Calculated properties

HSE06 predicts that Mg on Ga's site next to Sn on Ga's site in zinc-blende GaAs [F-43m] (in its lowest form at each charge) has a formation energy change ΔE_form of the defect in charge state 0 for a -1.5% hydrostatic change in cell volume of 122 meV, a formation energy change ΔE_form of the defect in charge state 0 for a +1.5% hydrostatic change in cell volume of -118 meV, a change in defect formation energy at -2% biaxial strain in the (001) plane, most favorable orientation, charge state 0 of 172 meV, a change in defect formation energy at +2% biaxial strain in the (001) plane, most favorable orientation, charge state 0 of -191 meV, a formation enthalpy change of the defect in charge state 0 with uniaxial loading along [110] to -1% strain, preferred orientation of 40 meV and a formation enthalpy change of the defect in charge state 0 with uniaxial loading along [110] to +1% strain, preferred orientation of -48 meV. HSE06 predicts that the complex formed by an oxygen vacancy and an antimony substitutional on tin in rutile tin dioxide [P4_2/mnm, no. 136] (lowest-energy structure taken separately for each charge) (remark: the pair may not be bound; not checked against measurements) has a formation energy relative to the unstrained crystal at -1.5% hydrostatic volume strain, charge +3, Fermi energy at the valence band edge of 14 meV, a formation energy relative to the unstrained crystal at +1.5% hydrostatic volume strain, charge +3, Fermi energy at the valence band edge of -30 meV, a formation enthalpy change of the defect in charge state +3 with -2% equibiaxial strain in the (001) plane, Fermi energy at the valence-band edge of -96 meV, a formation enthalpy change of the defect in charge state +3 with +2% equibiaxial strain in the (001) plane, Fermi energy at the valence-band edge of -52 meV, a strain-induced shift in formation energy for charge state q = +3 with EF at the valence band maximum, uniaxial stress along [100], ε = -1% of -13 meV and a strain-induced shift in formation energy for charge state q = +3 with EF at the valence band maximum, uniaxial stress along [100], ε = +1% of -6 meV.